Simulation summary

- gas-phase negative ion formation via e⁻ + SbH3 → SbH2⁻ + H: r²SCAN-D4//ωB97X-D3(BJ) (remark: not checked against measurements) thermochemical threshold E_th(0 K) 1.45 eV
- the gas-phase ion-pair formation e⁻ + CH3CHF → C2H3F⁺ + H⁻ + e⁻, parent molecule: 1-fluoroethyl radical: r²SCAN-D4//ωB97X-D3(BJ) (remark: not checked against measurements) thermochemical threshold E_th(0 K) 11.05 eV